Simulation summary

rutile-type SiO$_{2}$(001) surface, 9.4 Å thick by DFT-LDA → ionisation energy 6.98 eV [experimental value: SiO2 (amorphous): ionisation energy = 9.4 eV]